Calculated properties

| Formula | Space group | Theory | Bulk modulus B0 [GPa] | experimental value |
|---|---|---|---|---|
| orthorhombic CuSc2Si3 | #69 | r²SCAN | 112 | - |
| cubic ThSe | #221 | r²SCAN | 100 | bulk modulus = 149 GPa (8-coordinate, high-pressure phase) |
| trigonal In4Sr3Ba2 | #164 | r²SCAN | 23 | - |
| RbZnP | P-6m2 | r2SCAN+rVV10 | 42 | - |
| monoclinic RhNiLa3 | #12 | r²SCAN | 37 | - |
| CuAu3Ga | P-1 | r²SCAN | 139 | - |
| MgGaF5 | C2221 | r²SCAN | 89 | - |
| monoclinic Tm3CeS6 | #11 | r²SCAN | 79 | - |